DFT results

| formula | space group | case | theory | remark | result |
|---|---|---|---|---|---|
| CoNiAgSb4 | C2/m | +1% biaxial strain in the (010) plane | DFT (PBEsol) | - | density of states within about 0.4 eV of the Fermi level 0.544 states/eV per atom; energy relative to the unstrained cell 1.208 meV/atom; mean in-plane stress, positive in tension 0.954 GPa |
| trirutile Ta2ZnO6 | - | - | r2SCAN meta-GGA | doubtful | mean electron effective mass 1.44 m_e |
| LT-PtTiGe | - | +1.2% biaxial strain in the (110) plane | DFT (PBEsol) | - | hole mass (harmonic mean over directions) 0.637 m_e; energy relative to the unstrained cell 3.852 meV/atom; mean in-plane stress, positive in tension 3.195 GPa |
| delafossite CuLaO2 | - | +1.5% biaxial strain in the (11-20) plane | r2SCAN meta-GGA | - | mean electron effective mass 0.78 m_e |
| AgSbS | No. 62 | - | r2SCAN meta-GGA | - | calculated band gap 0.32 eV |
| Ti2HfSiC4 | No. 156 | - | HSE06 hybrid DFT | - | calculated band gap 1.38 eV |
| C2Cl4N3Bi | No. 63 | - | optB88-vdW | - | calculated band gap 0.00 eV |
| Zn8In | I4/mmm | - | DFT-LDA | - | volume 14.3 Å³/atom |
| Cu4Y2As5 | No. 139 | +0.8% uniaxial strain along [110] | r2SCAN meta-GGA | - | volume 17.8 Å³/atom |
| AlO | Imm2 | -3% biaxial strain in the (010) plane, other dimensions held | PBE0 | - | calculated band gap 3.67 eV |
| Sc4Fe2O | I4/mmm | on the lattice of Sc4Ga2O | r2SCAN meta-GGA | - | net magnetic moment 0.45 μB/atom |
| AlLaTeSe | No. 6 | -2.25% uniaxial strain along [010], other dimensions held | DFT (PBEsol) | - | energy relative to the unstrained cell 4.354 meV/atom; uniaxial stress, positive in tension -2.378 GPa |